Simulation summary

V₂N (space group P3̄1m), cobalt impurity atoms dissolved, chemical-potential range limited by precipitation of the pure elements or by vacancies forming spontaneously, without other compounds as competing phases
functional: optB86b-vdW on r2SCAN geometries
remark: the same calculation in r2SCAN missed its lab check; this route is in doubt
equilibrium E_a for V-vacancy-assisted diffusion from the ground-state site, V-rich: 5.04 eV
activation energy for V-vacancy-mediated diffusion at equilibrium under N-rich conditions, referenced to the most stable site: 3.40 eV